hexagonal Ru [P6$_3$/mmc], B-O interstitial pair, 96-site supercell, B–O distance 2.44 Å, 2 shared host neighbors, B coordinated by 6 Ru and O by 4 Ru by RPBE on rescaled r²SCAN geometries (remark: not checked against measurements; may not be converged with the cell's size) → E$_{bind}$ (> 0 attractive, < 0 repulsive) -0.235 eV